Formula & Symmetry & Theory & Remark & Result \\
\hline
GeO$_{16}$Sn$_{7}$(010) surface & #71 & r2SCAN meta-GGA & - & specific surface energy 1.26 J m-2 \\
K2Zn5Te6 & P-4m2 & r2SCAN+rVV10 & - & ρ$_{calc}$ 5.06 g/cm³; decomposition energy (negative if stable) 55 meV/atom; cohesive energy of the solid 2.61 eV/atom \\
CdN$_{2}$Si(100) surface & #33 & the study of adsorption in HSE06 (starting from r2SCAN's structures) & at this coverage & ΔE_H* (HSE06) -0.92 eV \\
B$_{2}$BaFHO$_{8}$Si$_{2}$ & #8 & HSE06 hybrid DFT & - & calculated minimum direct band gap 7.41 eV \\
Y12Ga3O5 & Ia-3d & r2SCAN meta-GGA & - & enthalpy of formation -1.75 eV/atom \\
Li$_{2}$O$_{8}$Ti$_{3}$Zn & #198 & DFT (PBEsol) & - & shear modulus G 63 GPa; elastic modulus (E) 162 GPa \\
CsF$_{3}$Sn & #160 & r2SCAN meta-GGA & - & ρ$_{calc}$ 4.49 g/cm³; decomposition energy (negative if stable) 57 meV/atom; cohesive energy of the solid 3.97 eV/atom \\
Al$_{5}$BaIr$_{4}$ & #129 & r2SCAN+rVV10 & - & bulk modulus K 70 GPa \\
BaO$_{7}$Sn$_{2}$Sr$_{2}$ & #136 & HSE06 hybrid DFT & - & calculated minimum direct band gap 3.65 eV; calculated energy gap including spin-orbit interaction 3.65 eV \\
Ga$_{3}$InTe$_{4}$(11$\bar{2}$0) surface & #160 & r2SCAN+rVV10 & - & specific surface energy 0.72 J m-2 \\
Cd$_{2}$STe & #160 & r2SCAN+rVV10 & - & shear modulus G 14 GPa; elastic modulus (E) 39 GPa \\
IrNb$_{7}$O$_{40}$ReTa$_{7}$(11$\bar{1}$) surface & #8 & r2SCAN meta-GGA & - & specific surface energy 0.79 J m-2 \\